BLYP predicts that Y2AlGaO6 (space group R-3) has a calculated VBM–CBM gap of 4.22 eV.
PBEsol gives a (111) slab of L12 AuCu3 (space group Pm-3m) (4.3 Å film) an average DOS within approximately ±0.2 eV of the Fermi level of 0.309 states/eV per atom.
r2SCAN predicts that Ga2AlPSb2 (space group P3m1) has a lattice parameter a of 4.193 angstrom and a unit-cell edge length c of 10.31 angstrom.
PBE gives Pt3S2Se4 (space group C2/m) (remark: doubtful) an average DOS within approximately ±0.2 eV of the Fermi level of 0.153 states/eV per atom.
HSE06@PBE predicts that a neutral O vacancy in LiAuO (space group Cmme) (24-atom cell) has a calculated largest energy gap near the Fermi level of 2.015 eV and a calculated energy of the lowest unoccupied state relative to the highest occupied state of 2.015 eV.
SevenNet-l3i5 (machine-learned potential) gives NbMoIr2Si2 (space group Pmc21) a ΔHf of -0.72 eV per atom.
PBE gives NiAg2Al3 (space group P4/mmm) a calculated VBM–CBM gap of 0.00 eV.
LAK predicts that Hf substituting for Zr in ZrTiN2 (space group P3m1) (1 in 9) has an average DOS within approximately ±0.4 eV of the Fermi level of 0.277 states/eV per atom.
PBE predicts that Li2RhGa (space group F-43m) has an average DOS within approximately ±0.4 eV of the Fermi level of 0.331 states/eV per atom.
PBEsol gives HfZrC2 (space group R-3m) a lattice parameter a of 3.279 angstrom and a unit-cell edge length c of 16.07 angstrom.
MS2 predicts that Si7Ge (space group R3) has a calculated VBM–CBM gap of 0.00 eV.
PBE+D4 predicts that Bi2O2Te (space group I4/mmm) has an average DOS within approximately ±0.2 eV of the Fermi level of 0.056 states/eV per atom.